DFT results

- monoclinic ZrO2 (P21/c), Al on Zr's site next to Cl on O's site, charge +1, spin 1/2, on the O site with 3 Zr at a mean 2.09 Å, about C1 symmetry, nucleus: O with 4 Zr at 2.14 to 2.41 Å, 2.51 Å from the atom with the most spin: HSE06 (remark: this charge is never the stable one) principal ¹⁷O hyperfine value (smallest in size) -1.78 MHz, principal ¹⁷O hyperfine value (middle in size) -1.84 MHz, principal ¹⁷O hyperfine value (largest in size) -16.5 MHz, core-polarization part of the isotropic ¹⁷O hyperfine coupling 3.77 MHz
- ZrHfO<sub>4</sub> (No. 7), La-on-Hf substitution adjacent to a N-on-O substitution (LaHf–NO), polar orthorhombic phase, Hf and Zr in alternate (001) planes, charge +1, spin 1/2, on the O site with 2 Hf and 2 Zr at a mean 2.19 Å, about C1 symmetry, nucleus: O with 2 Zr at 2.15 to 2.36 Å and 2 Hf at 2.18 to 2.33 Å, 2.57 Å from the atom with the most spin: HSE06 (remark: this charge is never the stable one) principal ¹⁷O hyperfine value (smallest in size) -6.37 MHz, principal ¹⁷O hyperfine value (middle in size) -6.44 MHz, principal ¹⁷O hyperfine value (largest in size) -25.7 MHz, core-polarization part of the isotropic ¹⁷O hyperfine coupling 5.11 MHz